Computed values

[r2SCAN meta-GGA] CsTi4Sb12 (space group Im-3): net magnetization = 0.00 μB per atom
[DFT (PBE)] YCu4AuS4 (space group C2/c, No. 15): net magnetization = 0.00 μB per atom
[DFT (PBE)] DyMg7 (space group R-3m, No. 166) (remark: 4f moments left out): net magnetization = 0.00 μB per atom
[r2SCAN meta-GGA] Na6OsO6 (space group R-3, No. 148): net magnetization = 0.00 μB per atom
[r²SCAN+rVV10] K4Ru3Cl12 (space group R-3m, No. 166): net magnetization = 0.00 μB per atom
[r²SCAN+rVV10] TlLuSe2 (space group P63/mmc): net magnetization = 0.00 μB per atom
[DFT (PBE)] Fe2Zn (space group Fd-3m, No. 227): net magnetization = 1.28 μB per atom
[r²SCANh] BaCuTeF (space group P4/nmm, No. 129): net magnetization = 0.00 μB per atom
[r2SCAN meta-GGA] Li3ScO3 (space group P63/mcm, No. 193): net magnetization = 0.00 μB per atom
[r2SCAN meta-GGA] CoNi8In7 (space group Cm, No. 8) (remark: the magnetic order is undecided): net magnetization = 0.12 μB per atom
[r2SCAN meta-GGA] U4BeSi3 (space group I4/mcm, No. 140): net magnetization = 0.00 μB per atom
[r2SCAN meta-GGA] Cu2BeSiTe4 (space group I-42m, No. 121): net magnetization = 0.00 μB per atom
[r2SCAN meta-GGA] AgSr2O3 (space group Immm, No. 71): net magnetization = 0.00 μB per atom
[r²SCANh] Li4Ba3Ti2N6 (space group Pnnm, No. 58): net magnetization = 0.00 μB per atom
[DFT (PBE)] FeNiP (space group Pnma, No. 62): net magnetization = 0.00 μB per atom
[r²SCAN+D4] HgIBr (space group I41md, No. 109): net magnetization = 0.00 μB per atom